DFT results

Al1 Co1 Ir2(112̄0) (P3m1, #156), 8.1 Å film
functional: r2SCAN
remark: doubtful
E_surf: 2.40 J/m2

Ba1 Ge2 Ru2(010) (Fddd, #70), 10.5 Å film
functional: r2SCAN+SOC
remark: doubtful: it includes the strain energy of another functional's geometry
E_surf: 1.56 J/m2

Co3 Cu3 Ni1(100) (I4mm, #107), 5.0 Å film
functional: r2SCAN
E_surf: 2.08 J/m2

Ru1 Ta5(110) (P4/mmm, #123), 9.1 Å film
functional: MS-PBEl
remark: doubtful: it includes the strain energy of another functional's geometry
E_surf: 2.70 J/m2

TaW2Mo (Fm-3m), (110) surface, 4.5 Å film
functional: EAM (force field)
E_surf: 2.31 J/m2

Co1 Hf5 Zn4(110) (P4/mmm, #123), 4.6 Å film
functional: r2SCAN
E_surf: 1.88 J/m2

La1 Pd1 Rh1 Si2(100) (I4̄m2, #119), 4.1 Å film
functional: HSE06
remark: doubtful: it includes the strain energy of another functional's geometry
E_surf: 1.45 J/m2

Ba2 O2 Ru1 Se2(010) (C2/m, #12), 8.0 Å film
functional: r2SCAN
E_surf: 0.70 J/m2

Hf1 O1 Zr1(112̄0) (P3m1, #156), 6.5 Å film
functional: SevenNet-0 (machine-learned potential)
E_surf: 1.53 J/m2

Ga2 Sc1 Zn2(100) (I4/mmm, #139), 7.8 Å film
functional: MACE-MPA-0 (machine-learned potential)
E_surf: 1.11 J/m2

Au1 Ti2(001) (I4/mmm, #139), 22.3 Å film
functional: PBEsol
E_surf: 2.91 J/m2

Ag2 Au1 Ga1 La4(101̄0) (R3̄m, #166), 6.1 Å film
functional: PBEsol
E_surf: 0.95 J/m2

N3 Ta2 W1(112̄0) (P6̄m2, #187), 4.4 Å film
functional: PBEsol
E_surf: 3.03 J/m2

Nb1 O6 Ta2(101) (P4₂/mnm, #136), 8.6 Å film
functional: LDA
remark: doubtful: it includes the strain energy of another functional's geometry
E_surf: 2.01 J/m2

Ge1 Pt5(110) (C2/m, #12), 13.4 Å film
functional: PBEsol
E_surf: 1.66 J/m2

Bi1 Cs1 H1 In1(112̄0) (P3m1, #156), 4.8 Å film
functional: r2SCAN
E_surf: 0.30 J/m2